Calculated properties

BaSrTi2O6 (space group P4mm) was studied in WC, where its electron effective mass m* equals 0.60 m_e.
Within PBE, SnSi3 (space group Pmma) (+3% uniaxial strain along [010]) is found to have a theoretical band gap E_g of 0.00 eV.
In2AlSb3 (space group Imm2) was studied in HSE06@PBE, where its theoretical band gap E_g equals 0.88 eV.
Within PET-OMat-S (machine-learned potential), a nanosheet of Sb2SeTe2 is found to have a minimum optical phonon frequency ω_min at the Γ point (imaginary modes negative) of 46.95 1/cm.
Within r2SCAN, PbSrTi2O6 (space group Fm-3m) (+1% uniaxial strain along [001]) is found to have a calculated density of 6.638 g/cm³, an average nearest-neighbor distance of 2.126 angstrom, a distance from strontium to the closest atom in its first coordination shell of 2.770 angstrom, a distance from strontium to the furthest atom in its first coordination sphere of 2.787 angstrom and a ⟨ε_⊥⟩ of -0.259 %.
Within MACE-MPA-0 (machine-learned potential), Zr3HfO8 (space group Pmm2) is found to have a V/N of 11.7 Å^3/atom.
Within LDA, PtIr3GeSi3 (space group Pm) is found to have a density of states N(E) averaged over approximately E_F ± 0.2 eV of 0.257 states/eV per atom.
CsV3F10 (space group Pmma) was studied in PBE+U, where its largest atomic spin magnetic moment equals 1.900 μB.
ScBN2 (space group P3m1) was studied in MACE-MPA-0 (machine-learned potential), where its minimum optical phonon frequency ω_min at the Γ point (imaginary modes negative) equals -111.2 1/cm.
Within SevenNet-0+D3(BJ) (machine-learned potential), CdZn3S2Se2 (space group Cmm2) (+1.6% biaxial strain in the (100) plane) is found to have a strain energy per atom of 3.707 meV atom⁻¹ and an average in-plane stress (tensile positive) of 1.643 GPa.
AlB5P6 (space group P-6m2) was studied in PBE+D3(BJ), where its calculated density equals 2.182 g/cm³, its average nearest-neighbor distance equals 1.938 angstrom, its lattice parameter a equals 3.358 angstrom, its c lattice constant equals 20.81 angstrom and its average P-site bond length (3 nearest neighbors) equals 1.938 angstrom.
Within r2SCAN, PbMg2SeTe2 (space group Imm2) (+2% uniaxial strain along [010]) is found to have a distance from tellurium to the furthest atom in its first coordination sphere of 3.120 angstrom and a ⟨ε_⊥⟩ of -0.845 %.
Within LDA, AgIn (space group R-3m) is found to have a V/N of 19.2 Å^3/atom.
Within r2SCAN, HfSn2SiO8 (space group Pmmm) (+1% biaxial strain in the (001) plane) is found to have a distance from hafnium to the furthest atom in its first coordination sphere of 2.034 angstrom and an out-of-plane strain ε_⊥ for the (001) orientation of -0.329 %.
Within r2SCAN, Li2VNbO6 (space group R-3) is found to have a V/N of 9.8 Å^3/atom.
Pt2AlO4 (space group Fd-3m) was studied in PBE (remark: without LO-TO splitting), where its ω_max(Γ) equals 567 1/cm.